Hf0.5Zr0.5O2/SiO2/Si(001) stack, interface 4, the lower (001) face of Si against SiO2 by r²SCAN (remark: one small model of the interface; the same calculation in HSE06 missed its lab check) => VBO (VBM of Si minus VBM of amorphous SiO2) 3.19 eV, conduction-band discontinuity ΔE_c, amorphous SiO2 minus Si 2.42 eV
a-InGaZnO4 at a low density of 5.53 g/cm³, nearest metal to an H on metal at interstitial H (charge -1) by r²SCAN (remark: such values missed their lab check, which had only other elements; a learned potential made the glass; some sites include a lasting rearrangement of the glass; most sites probably have a lower form) => average absolute ¹¹⁵In quadrupole coupling constant C_Q over 9 sites occupied by In 229 MHz, magnitude of the ¹¹⁵In NQCC C_Q, lowest of 9 In-occupied sites 108 MHz, largest absolute ¹¹⁵In quadrupole coupling constant C_Q among 9 sites where the atom is In 508 MHz, 1σ spread in the magnitude of C_Q(¹¹⁵In) across 9 In sites 159 MHz, size of the quadrupole coupling C_Q of ¹¹⁵In (mean over the 5 sites where it's bonded to 4 O and 1 H) 294 MHz, size of the quadrupole coupling C_Q of ¹¹⁵In (mean over the 4 sites where it's bonded to 5 O and 1 H) 149 MHz
a single Ru adatom at a B step (with a triangular microfacet), with Mg in every third site of its edge, of Ru(0001) by transition-state theory on RPBE with PBEsol's prefactor (remark: the same calculation in r2SCAN+rVV10 missed its lab check on barriers; the adatom is metastable, as it's lower once it enters or rearranges the surface; functionals disagree on its spin; the added element's arrangement is assumed) => terrace diffusion hop rate per path at 25 °C 0.83 s⁻¹, terrace diffusion hop rate per path at 100 °C 280 s⁻¹, terrace diffusion hop rate per path at 250 °C 220000 s⁻¹, terrace diffusion hop rate per path at 400 °C 8.6e+06 s⁻¹
amorphous SiO2 with 4.1 OH per nm², reaction MoF6 → MoF5* + F* at a full inhibitor layer of bis(dimethylamino)dimethylsilane (bound by SiMe2(NMe2)2 + H* → SiC4H12N* + C2H7N; 2.1 per nm²), less one molecule per cell,, 1.45 nm² cell, gas at 10 Pa by transition-state theory on r²SCAN+rVV10 (remark: not checked against measurements; its electronic state is in doubt; one patch of a glass that a learned potential made; the reference layer relaxed to a lower form; the slab has a lower form; with estimated vibrations) => log10 of the prefactor of the reaction from the adsorbed state in s⁻¹ at 400 °C 12.0, base-10 logarithm of the unimolecular rate constant from the adsorbed state in s⁻¹ at 400 °C -0.1
gallium(III) arsenide [F-43m, #216], slip by 1/2[1-10] on the (111) plane, shuffle-set slip, in-plane biaxial strain of −2% (negative = compressive) by LDA on r²SCAN geometries (remark: not checked against measurements) => unstable stacking-fault energy, relaxed only along the normal 1150 mJ/m²
gaseous WCl4(OH)⁺, cation of: tetrachloro(hydroxo)tungsten by ωB97M-V//ωB97X-D3(BJ) => 2S+1 (ground state) 1
the reaction Ni(PF3)4(g) + Al(CH3)3(g) + 3/2 H2(g) → NiAl(s) + 4 PF3(g) + 3 CH4(g) by CCSD(T) with measured sublimation enthalpies and rev-vdW-DF2's formation energy of the solid => heat of reaction at 298 K (ΔH) -1.20 eV
a-Si3N4 surface at coverages of 4.3 nm⁻² for F and 4.3 nm⁻² for NH, reaction MoCl5 → MoCl4* + Cl* (opening one of the surface's Si-N bonds), 1.16 nm² periodic slab model by rev-vdW-DF2//r²SCAN+rVV10 (remark: not checked against measurements; its edge-sharing tetrahedra may be unusually reactive; one patch of a glass that a learned potential made; the slab has a lower form) => reaction energy from the separated reactants to the adsorbed products -0.71 eV